First-principles data

zircon (ZrSiO4), hydrogen–fluorine defect pair (H_{i}–F_{O}), charge -1, C1 symmetry, local vibrational mode: the highest of 4, mainly a stretch of Si-H / PBEsol at r2SCAN's lattice / harmonic wavenumber 2135 cm-1
clean Cu(111), ordered monolayer of the phosphonic acid C12H27O3P (R-PO(OH)2 → RPO3H* + ½ H2, R = dodecyl), 3.64 molecules/nm², 1 per cell / r2SCAN+rVV10 on rev-vdW-DF2 geometries (remark: this kind of calculation missed its lab check; such changes were mostly too negative) / change in work function on coating -1.04 eV
zinc blende boron phosphide, boron-site indium (In_{B}), defect conc. 1E20/cm³, charge 0 / PBEsol (partly with r2SCAN force constants) + T-matrix and Boltzmann transport (remark: the same calculation in r2SCAN missed its lab check; from a small supercell, whose images affect the defect strongly) / lattice thermal conductivity at 300 K (free paths limited by boundaries to 20 nm) 25.7 W/(m K) / lattice thermal conductivity at 300 K (free paths limited by boundaries to 100 nm) 55.7 W/(m K) / lattice thermal conductivity at 300 K (free paths limited by boundaries to 1000 nm) 88.1 W/(m K)
F-modified alpha-Al2O3(0001) carrying 15.3 bridging F per nm², after each of 2.9 O per nm² was replaced by 2 F, reaction O(surface) + 2 HF(g) → 2 F(surface) + H2O(g), 1.37 nm² supercell / RPBE//r2SCAN+rVV10 (remark: not checked against measurements; a rebuilt layer, which a real surface needn't reach) / mean reaction energy (from zero up to this coverage) -0.47 eV / mean reaction energy (from 2.2 per nm² up to this coverage) 0.02 eV
Mo (molybdenum) (Im-3m), 1/2⟨111⟩ screw dislocation with an C interstitial, 1/2⟨111⟩ dislocation, line along ⟨111⟩, one defect every 8.1 Å along the dislocation / r2SCAN on PBEsol geometries (remark: this method missed its lab check in other metals) / binding energy to the dislocation (positive if they attract) 1.34 eV
gaseous SiBr(OMe)2, name: bromodimethoxosilicon / binary-encounter-Bethe (BEB) theory on Hartree-Fock orbitals with an ωB97M-V threshold (remark: not checked against measurements) / electron-impact ionization rate coefficient (Maxwellian electrons, kT = 2 eV) 4.3e-16 m³/s / electron-impact ionization rate coefficient (Maxwellian electrons, kT = 3 eV) 3.1e-15 m³/s / electron-impact ionization rate coefficient (Maxwellian electrons, kT = 5 eV) 1.9e-14 m³/s / electron-impact ionization rate coefficient (Maxwellian electrons, kT = 10 eV) 9.9e-14 m³/s
hexagonal SiC (4H, P6₃mc) containing 3.8×10²⁰ N atoms/cm³ in place of 0.781% of the C atoms, periodic supercell, dopant charge state q = 0, h site next to 4 Si, undoped r2SCAN cell parameters, site point group 3m, SOC not included / r2SCAN (remark: not checked against measurements; another form is close in energy, and other methods may prefer it) / band velocity relative to the undoped band's (corrected for the array's band folding, at the Fermi surface) 0.95 / spectral weight kept by the unfolded band (at the Fermi surface) 81 % / share of the band on N (at the Fermi surface) 1.3 % / share of the band on the replaced atom before doping (at the Fermi surface) 0.1 %
gas-phase dissociative electron attachment e⁻ + TiCp(OH)2 → Ti(OH)2 + Cp⁻ / PBE0-D3(BJ)//ωB97X-D3(BJ) (remark: not checked against measurements) / thermochemical threshold energy at 0 K 2.24 eV
a-SiO2 with an OH site density of 4.1 sites/nm², reaction O-H* + Ru(acac)2(CO)2 → O-Ru(acac)(CO)2* + Hacac (Ru(acac)2(CO)2 = bis(acetylacetonato)dicarbonylruthenium) at a full inhibitor layer of bis(dimethylamino)dimethylsilane (bound by SiMe2(NMe2)2 + H* → SiC4H12N* + C2H7N; 2.1 per nm²), less one molecule per cell,, 1.45 nm² supercell, gas pressure 10 Pa / transition-state theory on rev-vdW-DF2//r2SCAN+rVV10 (remark: not checked against measurements; one patch of a glass that a learned potential made; the reference layer relaxed to a lower form; the slab has a lower form; with estimated vibrations) / log10 of the net rate per site in s⁻¹, ignoring competing reactions (150 °C) -14.8 / log10 of the net rate per site in s⁻¹, ignoring competing reactions (250 °C) -12.6 / log10 of the net rate per site in s⁻¹, ignoring competing reactions (350 °C) -11.0
In-Ga-Zn oxide (amorphous, 5:1:3 metal atomic ratio), O atom (bonded to 1 In and 3 Zn; 3.59 Å from the defect) at interstitial H (charge -1; as a hydroxyl; nearest metals Ga at 2.4 Å, Ga at 2.5 Å, In at 2.6 Å, Zn at 3.0 Å and In at 3.1 Å) / LAK on r2SCAN geometries (remark: such values missed their lab check; a learned potential made the glass; it may ionize in a larger cell; metals trap two of the electrons, and in HSE06 such forms are almost never as stable as charge +1; includes a lasting rearrangement of the glass) / quadrupole coupling C_Q of ¹⁷O 2.28 MHz
monoclinic zirconia, hydrogen–scandium defect pair (H_{i}–Sc_{Zr}), C1 geometry, q = 0 / RPBE at r2SCAN's lattice / bond length H-O (at the defect) 0.988 Å / distance H···O (to the nearest acceptor that the defect's H faces) 1.847 Å
coherently strained Mo monolayer on Ru(0001) / RPBE (remark: the added element's arrangement is assumed) / work function 4.75 eV
otherwise bare Si(001)-(2×1), reaction SiHCl* → SiH* + Cl* (decomposition of an adsorbed fragment; the group's Cl moves to a surface Si atom that is two bonds from its site) bridging the two atoms of one dimer (Si and Si), 2.36 nm² supercell / r2SCAN+rVV10 (remark: not checked against measurements) / reaction energy 0.04 eV
aluminum (111) surface, bare before adsorption, with 29.0 × 10¹⁴ H atoms/cm² adsorbed, 0.83 nm² supercell / r2SCAN+rVV10 (remark: a rebuilt layer, which a real surface needn't reach; from a provisional projection) / mean H-Al ICOHP (added H bonded to 2 Al, with at least one of those over 0.6 Å above it) -3.15 eV / mean H-Al bond order ICOBI (added H bonded to 2 Al, with at least one of those over 0.6 Å above it) 0.39
O adatom on free-standing monolayer InSe / r2SCAN+rVV10 + SOC (remark: the same atoms are lower as another defect; such values missed their lab check) / transition level above valence band (+2/+1) -1.06 eV / transition level below conduction band (+2/+1) 3.11 eV / transition level relative to the vacuum level (+2/+1) -7.30 eV / transition level above valence band (+1/0) -0.29 eV / transition level below conduction band (+1/0) 2.34 eV / transition level relative to the vacuum level (+1/0) -6.54 eV
vitreous SrTiO3, reaction Ti-O + H2O → Ti-OH + H-O of one molecule with one Ti-O bond, local environment of one typical 1.78 Å bond: 4 O around the attacked Ti, 1 Ti and 3 Sr around the departing O, with angles of 99°, 108° and 133° to the bond at the latter / r2SCAN+rVV10 (remark: this method missed its lab check on reaction energies; a learned potential made the glass; other bonds change too; the search is unsure in glasses with a metal; the attacked bond doesn't fully break) / free energy of reaction (each gas at 1 bar, 25 °C) 0.37 eV / free energy of reaction (each gas at 1 bar, 400 °C) 1.01 eV / free energy of reaction (each gas at 1 bar, 900 °C) 1.82 eV
isolated neutral Mo–Bi diatomic system, lowest-energy spin-unrestricted solution found / scalar-relativistic r2SCAN / net number of unpaired spins (1 Å apart) 1 / net number of unpaired spins (1.1 Å apart) 1 / net number of unpaired spins (1.2 Å apart) 1 / net number of unpaired spins (1.3 Å apart) 1 / net number of unpaired spins (1.4 Å apart) 1 / net number of unpaired spins (1.5 Å apart) 3
rhombohedral lanthanum aluminate (R-3c), interstitial nitrogen (N_{i}), in the lowest-energy configuration along its migration path / r2SCAN (remark: rough, as the host's stress is far from linear; a rival form or path lies close; not checked against measurements) / lowest principal value of the elastic dipole (positive if it expands the crystal) (charge -1, Fermi level at the valence band top) 9.1 eV / middle principal value of the elastic dipole (positive if it expands the crystal) (charge -1, Fermi level at the valence band top) 17.6 eV / highest principal value of the elastic dipole (positive if it expands the crystal) (charge -1, Fermi level at the valence band top) 32.0 eV
defective WZ ZnO with an uncompensated vacancy fraction of 4.17% on the O sublattice, stress-free conditions, Zn48O46 computational cell, concerted polarization reversal of the whole cell via the layered hexagonal geometry / LDA (remark: not checked against measurements) / switching barrier 136.0 meV per formula unit / energy of the reversed state relative to the start, with the dopants left in place -0.1 meV per formula unit / spontaneous polarization (half the charge switched along c) 89.0 μC/cm²
neutral loss of SiH3 on electron ionization of gaseous TeH(SiH3) (products: TeH⁺ + SiH3 + 2 e⁻) / B2GP-PLYP-D3(BJ)//ωB97X-D3(BJ) (remark: not checked against measurements) / thermochemical threshold energy at 0 K 11.61 eV
an isolated pair of neutral Ta and Tl atoms, lowest electronic state found, the interaction energy over the bare nuclei's repulsion / scalar-relativistic r2SCAN (remark: not checked against measurements) / screening function (0.45 Å apart) 0.0412 / screening function (0.5 Å apart) 0.0320 / screening function (0.6 Å apart) 0.0196 / screening function (0.7 Å apart) 0.0127 / screening function (0.8 Å apart) 0.00840 / screening function (0.9 Å apart) 0.00567
Ga on Se's site in free-standing monolayer 2H-WSe2 / r2SCAN+rVV10 (remark: not checked against measurements) / formation energy when neutral (from solid Ga and solid Se) 3.59 eV
In-Ga-Zn oxide (amorphous, 1:1:2 metal atomic ratio), Zn atom (bonded to 5 O at 1.93 to 2.15 Å), quenched structure 6, no defects / LAK on r2SCAN geometries (remark: such values missed their lab check; a learned potential made the glass) / quadrupole coupling C_Q of ⁶⁷Zn -10.4 MHz
amorphous In-Ga-Zn oxide (In:Ga:Zn = 2:2:1), In atom (bonded to 6 O; 2.95 Å from the defect) at interstitial H (charge -1; as a hydroxyl; nearest metals Zn at 2.5 Å, In at 2.7 Å, Zn at 2.7 Å, In at 3.0 Å and Ga at 3.1 Å) / LAK on r2SCAN geometries (remark: such values missed their lab check, which had only other elements; a learned potential made the glass; metals trap two of the electrons, and in HSE06 such forms are almost never as stable as charge +1) / quadrupole coupling C_Q of ¹¹⁵In -227 MHz
hydroxylated (-111) surface of monoclinic HfO2 with 2.3 terminal and 2.3 bridging OH groups per nm², C atom (in C9H24HfN3O3; bonded to 3 H and N; one of 3 alike) of the adsorbed product of the step O-Hf(NEtMe)3* + O3 → O-Hf(NEtMe)2(NMeCHMe-OOOH)* (earlier: Hf(NEtMe)4 binds at O-H and loses NEtMe as HNEtMe), areal coverage of 0.76 per square nanometer / HSE06 ΔSCF on r2SCAN+rVV10 geometries (remark: not checked against measurements; the product may have lower forms) / core-level C 1s binding-energy shift (relative to C bonded to 3 H and N in gaseous Hf(NEtMe)4) 0.08 eV
amorphous In-Ga-Zn oxide (In:Ga:Zn = 4:2:3), O atom (bonded to 2 In, 1 Ga and 1 Zn; 3.20 Å from the defect) at interstitial H (charge -1; as a hydroxyl; nearest metals Zn at 2.3 Å, Zn at 2.5 Å, Zn at 2.7 Å, In at 2.7 Å and In at 2.8 Å) / r2SCAN (remark: not checked against measurements; a learned potential made the glass; it may ionize in a larger cell; metals trap two of the electrons, and in HSE06 such forms are almost never as stable as charge +1; without the cell's charged background, about 0.2 eV higher per unit of positive charge; with the core hole its sign may differ) / initial-state O 1s binding-energy shift (relative to its element's mean in the defect-free film) -0.16 eV / initial-state O 1s binding-energy shift (relative to the same atom without the defect) 0.22 eV
formation of the Si(SiH3)⁺/SiH3⁻ ion pair in electron collisions with free Si(SiH3)2 molecules / PBE0-D3(BJ)//ωB97X-D3(BJ) (remark: not checked against measurements) / thermochemical threshold energy at 0 K 9.10 eV
NH3 adsorbed on the bare (111) facet of Pt, 0.94 intact molecules per nm² / r2SCAN+rVV10 (remark: this method missed its lab check) / adsorption energy (negative if bound) -1.31 eV
(3-aminopropyl)triethoxysilane adsorbed on bare α-MoO3(010), 0.77 intact molecules per nm² / r2SCAN+rVV10 / shortest bond from adsorbate N to surface Mo 2.26 Å / shortest hydrogen bond (N-H···O, from the adsorbate's H to the acceptor) 2.14 Å / largest change in C-N bond length on adsorption 0.025 Å / largest change in C-H bond length on adsorption -0.011 Å
SiF_ads + H_ads -> HF_ads + Si_ads on CoSi2(111) (Si-terminated) / harmonic transition-state theory on rev-vdW-DF2 (remark: this method missed its lab check on barriers) / log10 of the forward rate constant in s⁻¹ (200 °C, per site at unit coverages) -8.5 / log10 of the forward rate constant in s⁻¹ (300 °C, per site at unit coverages) -4.6 / log10 of the forward rate constant in s⁻¹ (400 °C, per site at unit coverages) -1.8 / log10 of the backward rate constant in s⁻¹ (300 °C, per site at unit coverages) 7.6
gaseous Mo(NtBu)2Br2, name: dibromobis(tert-butylimido)molybdenum / ωB97M-V//ωB97X-D3(BJ) / Mo 4d share of the extra electron's orbital in the relaxed anion 62 % / Br 4p share of the extra electron's orbital in the relaxed anion 17 % / N 2p share of the extra electron's orbital in the relaxed anion 10 % / share of the extra electron's orbital in the relaxed anion that lies outside the free atoms' occupied shells 6 % / root-mean-square radius of the extra electron's orbital in the relaxed anion 1.8 Å
HfZrO4 (HZO) (Pc), interstitial cobalt diffusion, an ordered alloy, path: the lowest for long-range travel along one line, charge 0 / r2SCAN (remark: a rival form or path lies close; the supercell may bias an open shell's anisotropy; not checked against measurements) / lowest principal value of the saddle's elastic dipole less the ground state's orientation average (positive if it expands the crystal) 2.4 eV / middle principal value of the saddle's elastic dipole less the ground state's orientation average (positive if it expands the crystal) 7.0 eV / highest principal value of the saddle's elastic dipole less the ground state's orientation average (positive if it expands the crystal) 12.9 eV